Computed values

| formula | case | method | remark | result |
|---|---|---|---|---|
| initially bare Cu(111), after adding 9.1 Cl per nm² | one impact of a neutral 35 eV Ar atom, incident along the normal, aimed at a point 0.1 Å from the middle of the widest gap between the top atoms, on a line that passes 0.09 Å from Cu 0.5 Å below the top and 1.39 Å from Cu 2.5 Å below the top, slab at 0 K, depths below the host's highest atom, negative above it | r2SCAN molecular dynamics | one trajectory, not a mean | projectile nearest-neighbour distance after 38.1 fs 2.70 Å; projectile nearest-neighbour distance after 54.5 fs 3.01 Å; projectile nearest-neighbour distance after 69.4 fs 3.08 Å; projectile nearest-neighbour distance after 84.1 fs 3.33 Å; projectile nearest-neighbour distance after 98.6 fs 3.67 Å; projectile nearest-neighbour distance after 113.1 fs 4.08 Å |
| bond scission of adsorbed Ni(CO)3 that gives Ni(CO)2* and CO* on the Al-terminated (10-11) surface of Ni2Al3 | - | harmonic transition-state theory on RPBE//rev-vdW-DF2 | a bond is so stretched that an adsorbate may be little more than its pieces | log10 k_fwd (s⁻¹) at 200 °C 10.9; log10 k_fwd (s⁻¹) at 300 °C 11.3; log10 k_fwd (s⁻¹) at 400 °C 11.5 |
| amorphous In-Ga-Zn oxide (In:Ga:Zn = 2:3:1) | O atom (bonded to 1 In and 2 Ga at 1.85 to 2.11 Å), defect-free, quenched sample 5 | r2SCAN with semicore states | such values missed their lab check; a learned potential made the glass | ¹⁷O C_Q -2.81 MHz |
| elemental silicon | B–Te defect pair (B_Si–Te_Si), charge 0, spin 1/2, about Cs symmetry, nucleus: B with 3 Si at 2.07 Å and 1 Te at 2.40 Å, part of the defect, 4.24 Å from the atom with the most spin | DD-PBE0 on HSE06 geometries | the cell is far too small for this state; sensitive to the k-mesh | isotropic component of the boron-11 hyperfine interaction 2.59 MHz; axial part b of the boron-11 hyperfine tensor (where A∥ = a + 2b) 2.57 MHz; CQ(¹¹B) 2.35 MHz; site spin magnetisation (Voronoi-cell integration) 0.046 electrons |
| F_O in a-InGaZnO4 | - | DFT-r2SCAN | a learned potential made the glass; not checked against measurements; some of the neutral vacancies are shallow in r2SCAN, and may ionise in a larger cell | standard deviation over sites of the Fermi level, counted upwards from the conduction band minimum, at which the ion takes two electrons and parts into a neutral O vacancy and a distant ion (charge +1) 0.21 eV |
| amorphous oxide of Ga and Zn in the atomic ratio 1:1 | O atom (neighbours Ga at 1.84 Å (which has 4 O), Zn at 1.99 Å (5 O), Zn at 2.05 Å (4 O), Zn at 2.11 Å (4 O)), undefected host, quenched structure no. 7, broadening width 1 eV, energies corrected to reproduce the experimental peak in ZnO | r2SCAN with half a core hole | not checked against measurements; a learned potential made the glass | peak absorption cross section at the oxygen K edge (1st peak out of 2) 1.24 Mb; O K-edge XANES peak height (absolute cross section, 2nd of 2 peaks) 0.87 Mb |
| outward migration of nitrogen at the Ru(10-15) stepped surface | 5 N* per cell, areal density 4.9 nm⁻², weakest-binding N emerging from its minimum-energy site ≤ 2.15 Å deep to its minimum-energy surface site, other N* staying adsorbed | rev-vdW-DF2 | not checked against measurements; a lower route may have been missed | overall energy barrier without zero-point correction 0.42 eV; zero-point energy (ZPE) contribution to the activation barrier -0.03 eV; pre-exponential factor k0 of the rate coefficient at 300 °C 9.2e+12 s⁻¹ |
| (0001) facet of LaF3 | ligand transfer F* + Zn(acac)2 → acac* + ZnF(acac), which hands acac to a top La atom (originally bonded to 9 F), simulation cell with a 1.33 nm² cross-section parallel to the surface | RPBE//r2SCAN+rVV10 | not checked against measurements | pre-reaction adsorption energy, negative for a bound state 0.39 eV; ΔE (separated reactants → separated products) 1.56 eV; reaction energy to the adsorbed products, referenced to the separated reactants, excluding desorption 1.37 eV; desorption energy of the volatile product 0.18 eV; overall reaction energy for the lowest-energy surface structure found, separated reactants to separated products 0.99 eV |